At the r2SCAN meta-GGA level, Bi3Sc9N8 (P-3m1) shows an E_form of -1.8 eV/atom.
At the r2SCAN meta-GGA level, Ti4Al3Si (Pmma) shows an E_form of -0.5 eV/atom.
At the r2SCAN meta-GGA level, NaCuO2 (C2/m) shows an E_form of -1.2 eV/atom.
At the r2SCAN meta-GGA level, TiPt5Si (P4/mmm) shows an E_form of -0.9 eV/atom.